First-principles data

| Crystal | Symmetry | Method | Result |
|---|---|---|---|
| Zr2S3Se | P3m1 | LDA (VWN) | conduction-band effective mass 0.62 mₑ |
| Rb3CrF6 | I4/mmm | GGA-PBEsol | maximum site-projected spin moment 2.702 Bohr magnetons |